* orthorhombic Si2CGe (space group Fmm2, no. 42): PBEsol density of states within about 0.2 eV of the Fermi level 0.076 states/eV per atom
* rhombohedral AlIn3Se6 (space group R3, no. 146), +0.75% (0001) biaxial strain: r2SCAN-L density of states within about 0.2 eV of the Fermi level 0.087 states/eV per atom
* TaCuGe2 (space group P4/nmm): optB88-vdW density of states within about 0.2 eV of the Fermi level 0.265 states/eV per atom
* LaScGa2 (space group P4/mmm), +1% uniaxial strain along [001], other dimensions held: r2SCAN density of states within about 0.2 eV of the Fermi level 0.561 states/eV per atom, mean Fermi velocity 4.106 10⁵ m/s, energy relative to the unstrained cell 0.758 meV/atom, uniaxial stress, positive in tension 1.182 GPa
* MgTiNi2 (space group Fm-3m): LDA density of states within about 0.2 eV of the Fermi level 0.784 states/eV per atom, mean Fermi velocity 3.890 10⁵ m/s
* monoclinic Al4NbTa3 (space group Pm, no. 6): HSE12+SOC density of states within about 0.2 eV of the Fermi level 0.302 states/eV per atom
* MgCd4O5 (space group I4/m), +2% biaxial strain in the (100) plane: PBEsol density of states within about 0.2 eV of the Fermi level 0.114 states/eV per atom, energy relative to the unstrained cell 5.990 meV/atom, mean in-plane stress, positive in tension 3.756 GPa
* L21 Fe2MnGa (space group Fm-3m): HSE12s (remark: not the ground state) density of states within about 0.2 eV of the Fermi level 0.497 states/eV per atom, spin polarisation near the Fermi level -66.03 %, largest spin moment on one atom 4.311 μB
* tetragonal AuIrY2C (space group P4/mmm, no. 123): MS0 density of states within about 0.2 eV of the Fermi level 0.284 states/eV per atom
* tetragonal Au3Si (space group I4/mcm, no. 140), same cell size and shape as Ir3Si: PBEsol density of states within about 0.2 eV of the Fermi level 0.358 states/eV per atom
* tetragonal Ni2PtIrSi2 (space group P4mm, no. 99): HSE06 density of states within about 0.2 eV of the Fermi level 0.284 states/eV per atom, shear modulus (Hill average) 83.80 GPa, Young's modulus (Hill average) 226.3 GPa, elastic constant C11 311.4 GPa, elastic constant C12 225.6 GPa, elastic constant C13 198.2 GPa
* tetragonal Co2HfSi2 (space group I4/mmm, no. 139): HSE06 density of states within about 0.2 eV of the Fermi level 0.284 states/eV per atom
* monoclinic SnIrSe4 (space group C2/m, no. 12), +1.6% (100) biaxial strain: rVV10 density of states within about 0.2 eV of the Fermi level 0.688 states/eV per atom, energy relative to the unstrained cell 4.939 meV/atom, mean in-plane stress, positive in tension 2.005 GPa
* hexagonal GaW2C (space group P63/mmc, no. 194): MS1 density of states within about 0.2 eV of the Fermi level 0.515 states/eV per atom
* rhombohedral Mo2N (space group R-3m, no. 166), pressurized to 4 GPa: r2SCAN density of states within about 0.2 eV of the Fermi level 0.531 states/eV per atom, mean Fermi velocity 4.118 10⁵ m/s
* In2Al3N4As (space group R3m): MN15-L density of states within about 0.2 eV of the Fermi level 0.110 states/eV per atom
* tetragonal CuAuPd (space group I4mm, no. 107): SOGGA11 (remark: doubtful: it relaxed to a cell whose proportions differ from the given one's by over 8%) density of states within about 0.2 eV of the Fermi level 0.412 states/eV per atom, mean Fermi velocity 7.207 10⁵ m/s
* tetragonal PtV (space group P4/mmm, no. 123): r2SCAN (remark: doubtful: the average over energy may be far from the value at the Fermi level itself, and can even change the other way) density of states within about 0.2 eV of the Fermi level 0.621 states/eV per atom
* hexagonal Ru3ScB2 (space group P6/mmm, no. 191): HSE06 density of states within about 0.2 eV of the Fermi level 0.480 states/eV per atom, shear modulus (Hill average) 103.6 GPa, Young's modulus (Hill average) 274.1 GPa, elastic constant C11 372.2 GPa, elastic constant C12 239.4 GPa, elastic constant C13 154.5 GPa
* Y3ScIr4 (space group P4/mmm): LDA density of states within about 0.2 eV of the Fermi level 0.344 states/eV per atom
* rhombohedral Ni3Sr (space group R-3m, no. 166): PBEsol density of states within about 0.2 eV of the Fermi level 0.986 states/eV per atom, mean Fermi velocity 2.717 10⁵ m/s, shear modulus (Hill average) 39.57 GPa, Young's modulus (Hill average) 102.6 GPa, elastic constant C11 221.2 GPa, elastic constant C12 70.37 GPa
* tetragonal ScCaSe2 (space group P4/mmm, no. 123): LDA density of states within about 0.2 eV of the Fermi level 0.393 states/eV per atom, mean Fermi velocity 5.911 10⁵ m/s
* NbMoAs2 (space group P3m1): HSE06 density of states within about 0.2 eV of the Fermi level 0.405 states/eV per atom
* trigonal Ir2YMgGe2 (space group P-3m1, no. 164): HSE12s density of states within about 0.2 eV of the Fermi level 0.338 states/eV per atom